First-principles data

1. AuCu3-type In3Y, neutral vacant In site (VIn): r2SCAN with the RPA's correction RPA-corrected E_vac (most electronegative element) 0.99 eV